First-principles data

- Co (cobalt) in No. 194: RPBE on rescaled PBEsol geometries (remark: not checked against measurements) area-normalised bulk conductance in the ballistic limit ([0001] direction, 300 K) 1.34 ×10¹⁵ S/m²
- MgO (magnesium oxide) in No. 225, (Hᵢ–Hᵢ) defect complex, charge +1, spin 1/2, about D2h symmetry, nucleus: O with 6 Mg at 2.09 to 2.11 Å, 2.75 Å from the atom with the most spin, mean of 2 alike: DD-PBE0 on HSE06 geometries (remark: this charge is never the stable one) a_iso(¹⁷O) -7.82 MHz, oxygen-17 anisotropic hyperfine constant b, defined by A∥ = a + 2b -1.53 MHz, ¹⁷O nuclear quadrupole coupling e²Qq/h 0.39 MHz, net spin within the atom's Voronoi cell 0.009 electrons
- SiBr3I adsorbed on Si-terminated TiSi(210) (axes b < c < a): rev-vdW-DF2 (remark: this method missed its lab check; some starts fell apart, so it may be short-lived) chemisorption or physisorption energy (negative if bound) -0.97 eV, formation energy ΔEf with respect to gaseous HBr, SiH₄, HI and H₂ -3.87 eV
- Bi₄I in No. 12, crystal structure from r²SCAN, cell edges b, c, a in order of increasing length: HSE06 + Boltzmann transport with a constant relaxation time (remark: the same calculation in r2SCAN missed its lab check on Hall coefficients for a constant mean free path; without dispersion, so weakly bound layers or chains may lie too far apart; the mean Hall coefficient's sign depends on the scattering that is assumed; so anisotropic that a polycrystal's value can lie far from the mean) 295 K ordinary Hall coeff. (low field, avg. over directions, − for electrons, + for holes) -8.08 ×10⁻¹⁰ m³/C
- a-InGaZnO₄ obtained at a quenching rate of 3 K ps⁻¹, O atom (bonded to 3 Ga; 3.73 Å from the defect) at interstitial H (charge -1; as a hydroxyl; nearest metals Ga at 2.4 Å, Zn at 2.5 Å, Ga at 2.5 Å, Zn at 2.7 Å and Zn at 2.8 Å): DFT-r2SCAN (remark: such values missed their lab check; a learned potential made the glass; it may ionize in a larger cell; metals trap two of the electrons, and in HSE06 such forms are almost never as stable as charge +1; includes a lasting rearrangement of the glass) C_Q(¹⁷O) 5.26 MHz, η (EFG) 0.22
- WSe₂ (2H polytype, P63/mmc) containing 3.2×10²⁰ V atoms per cm³ on 2% of its W lattice sites, regular array of neutral impurities in a bulk layered crystal clamped at its undoped r2SCAN+rVV10 lattice: r²SCAN on r²SCAN+rVV10 geometries (remark: the same calculation in HSE06 missed its lab check) rigid-band optical mass change on switching on spin-orbit coupling (undoped host at the same hole concentration) -13 %
- the gas-phase dissociative electron attachment e⁻ + InH2(OiPr) → InH2⁻ + OiPr: ωB97M-V//ωB97X-D3(BJ) (remark: not checked against measurements) minimum energy thermochemically required for the reaction at 0 K 2.02 eV
- gaseous Hacnac, name: 4-methylamino-3-penten-2-one: ωB97X-D3(BJ) least positive CH₃ fragment charge (Hirshfeld) 0.04 e, Hirshfeld charge of the most positive CH₃ group 0.11 e, lowest Hirshfeld charge on any C atom not bonded to H 0.07 e, highest Hirshfeld charge among C atoms not bonded to H 0.12 e, Hirshfeld group charge of NH 0.00 e, Hirshfeld group charge of CH -0.12 e